Calculations on ordered Hf0.5Ti0.5VSe4 (C2/m, monoclinic) with r²SCAN+D3(BJ) yield an E_f of -1.10 eV/atom.
Calculations on BaRa3F8 (Pm-3m, cubic) with HISS yield a m_h* (harmonic average over directions) of 2.968 mₑ, a G_Hill of 24.36 GPa, a VRH Young's modulus of 63.94 GPa, a frequency of the highest optical mode at Γ in the computed cell of 314.0 1/cm, a formation energy referenced to the Fm-3m phases of RaF2 and BaF2 of 2.319 meV atom⁻¹ and a Voigt-Reuss-Hill Poisson ratio ν_VRH of 0.313.
Calculations on a (0001) slab of Ta3W (R-3m, rhombohedral) (3.8 Å film) with r²SCAN+SOC (remark: doubtful: it includes the strain energy of another functional's geometry) yield an E_surf of 3.08 J/m².
With DFT (PBEsol), we obtain for a (010) slab of Mn2TiSe4 (Cm, monoclinic) (7.0 Å film) a net spin moment of 1.16 Bohr magnetons per atom.
Calculations on an Au-for-Ag substitution (Au_Ag) (site 4 of 5) in Ag5Al7 (Pm, monoclinic) (1 in 10) with r2SCAN meta-GGA yield a lattice parameter a of 5.675 Å, a length of lattice vector b of 3.951 Å, a cell parameter along the c axis of 9.215 Å, a ⟨d⟩ from the doped site to its 12 NNs of 2.866 Å and a relative change in volume per atom of -0.310 %.
Calculations on a P-for-S substitution (P_S) (8-fold site) in NpS2 (P4/nmm, tetragonal) (1 in 16) with HSE06 hybrid DFT yield a net spin magnetisation per cell of 30.99 μ_B and a largest single-site spin moment (m_max) of 3.520 μ_B.
With MACE-MPA-0 (machine-learned potential), we obtain for a neutral Ge antisite on the Se site (Ge_Se) (site 1 of 4) in KLaGeSe4 (P21, monoclinic) (28-atom cell, from the pure elements) a formation enthalpy of 2.68 eV.
With TM, we obtain for Ti substituting for Ge in alpha-GeTe (R3m) (1 in 16) (remark: doubtful: it includes the strain energy of another functional's geometry) a ΔE_sub of -0.41 eV.
As measured, MnFe2O4 (Fd-3m) has an ordered moment of 4.6 μB (spinel, powder, for Mn, 4.2 K, mean over tetrahedral A site, about 81% Mn, rest Fe, neutron diffraction). With r2SCAN meta-GGA, we obtain for spinel MnFe2O4 a DOS near E_F (about ±0.4 eV) of 0.394 states/eV per atom, a spin polarization P close to the Fermi level of 39.49 % and a largest single-site spin moment (m_max) of 4.238 μ_B.
With r2SCAN meta-GGA, we obtain for a (10-10) slab of ScV2B6 (P6/mmm, hexagonal) (4.5 Å film) a vacuum work function of 5.31 eV.
With PET-OMat-S (machine-learned potential), we obtain for a neutral native La interstitial (La_i) in LaHfCo10 (Pmmm, orthorhombic) (24-atom cell, from the pure elements) a formation enthalpy of 3.67 eV.
Calculations on a W-for-Bi substitution (W_Bi) in Pd3Bi2S2 (I213, cubic) (1 in 8) with r²SCAN+SOC yield a DOS near E_F (about ±0.4 eV) of 0.446 states/eV per atom.